First-principles data

Q: What does transition-state theory on rev-vdW-DF2//r2SCAN+rVV10 (no better than guessing on published processes) give for the initial uptake of HfCl4 after the inhibitor acetylacetone (enol) (100 Pa; a full layer wherever it stays) on bare TiN(100) versus amorphous SiO$_2$ with 4.1 OH per nm² (at 10 Pa precursor) (remark: this method missed its lab check on sticking probabilities; first steps on ideal surfaces, not a film's selectivity; one patch of a glass that a learned potential made; the limits are for a further step that takes 1 s or no time; the slab has a lower form; this approach missed its lab check on selectivity; uptake on TiN(100) is rough)?
A: The lower limit of log10 of the uptake rate on TiN(100) over that on SiO2 (150 °C) is -20.6, the lower limit of log10 of the uptake rate on TiN(100) over that on SiO2 (250 °C) is -19.5, the lower limit of log10 of the uptake rate on TiN(100) over that on SiO2 (350 °C) is -18.5, the upper limit of log10 of the uptake rate on TiN(100) over that on SiO2 (150 °C) is -13.8, the upper limit of log10 of the uptake rate on TiN(100) over that on SiO2 (250 °C) is -11.7 and the upper limit of log10 of the uptake rate on TiN(100) over that on SiO2 (350 °C) is -10.0.